DFT results

When a two-dimensional (2D) nanosheet of Sn$_{3}$Se$_{4}$S$_{2}$ (ε$_{yy}$ = +2%, other strain components zero, y in-plane and ⊥ shortest lattice vector) is calculated with r2SCAN, the electron affinity is 5.34 eV.